First-principles data

| Compound | Space group | Method | Result |
|---|---|---|---|
| KNiIrF6 (potassium nickel iridium fluoride) | Imma | r2SCAN+U | a-axis hole mass m_h,a 2.2 m0 |
| pyrochlore bismuth stannate | Fd-3m | DFT-r2SCAN | Bader volume averaged over Bi sites 17.4 Å^3; Bader volume averaged over Sn sites 10.1 Å^3; Bader volume averaged over O sites 13.6 Å^3 |
| RbZnRuBr6 (rubidium zinc ruthenium bromide) | P312 | r2SCAN+rVV10 | NN Ru–Br separation 2.51 Å; NN Zn–Br separation 2.60 Å; NN Rb–Br separation 3.37 Å |
| MgNi2RuC | P4/mmm | DFT-r2SCAN | unsigned quadrupole coupling constant (QCC) of Ni 18.2 MHz; frequency of the uppermost Ni NQR line 9.59 MHz; EFG V_zz (Ru) -6.60 ×10²¹ V/m²; EFG asymmetry parameter η at the Ru site 0.00; unsigned quadrupole coupling constant (QCC) of Ru 73.5 MHz; frequency of the uppermost Ru NQR line 22.0 MHz |
| intermetallic Ba2Sr6Ir | Fm-3m | DFT-r2SCAN | density 3.51 g/cm3 |
| NbMnCo | Imma | DFT-r2SCAN | ρλ figure of merit along the worst transport axis 11.8 ×10⁻¹⁶ Ω m² |
| Na5SrBr7 (sodium strontium bromide) | Cmcm | r2SCAN+rVV10 | NN Na–Br separation 2.87 Å; NN Sr–Br separation 3.03 Å |
| intermetallic VCoPt | Cmcm | DFT-r2SCAN | max. atomic-sphere spin moment m_s 1.75 Bohr magnetons |
| K2Na2P4O12·2H2O | P-1 | DFT-r2SCAN | single-crystal elastic constant C24 4.6 GPa; single-crystal elastic constant C25 1.1 GPa; single-crystal elastic constant C26 -1.2 GPa; single-crystal elastic constant C34 1.1 GPa; single-crystal elastic constant C35 2.7 GPa; single-crystal elastic constant C36 0.0 GPa |
| AlSbSe3 | Cmc21 | r2SCAN + spin-orbit coupling | spin-splitting energy ΔE (VB) 65 meV; spin-orbit-induced spin splitting in the conduction band 20 meV; conduction-band spin-splitting coefficient α 0.42 eV Å |
| Bi2MnF8 (bismuth manganese fluoride) | C2/m | r2SCAN + spin-orbit coupling | MAE density 0.088 MJ/m³; anisotropy energy E_ani 0.074 meV per magnetic atom |
| intermetallic PtAg3 | C2/m | DFT-r2SCAN | average interband ε₂ between 800 and 2500 nm 22 |